Calculated properties

Within DFT-r2SCAN, NbMnB₂ [Pnma] is found to have a mean Bader basin volume (Nb) of 12.0 Å³, a mean Bader basin volume (Mn) of 9.8 Å³ and a mean Bader basin volume (B) of 8.8 Å³. CaHfF6 [Fm-3m] was studied in DFT-r2SCAN, where its distance to the next valence band equals 0.00 eV.